Calculated properties

PET-OMat-S+D3(BJ) (machine-learned potential) run on scandium orthotantalate (ScTaO₄) [C2/c], -1.2% (001) biaxial strain finished: cell volume per atom = 11.0 Å³ per atom
SevenNet-0 (machine-learned potential) run on CaIn₂S₃O [Cm] finished: cell volume per atom = 21.9 Å³ per atom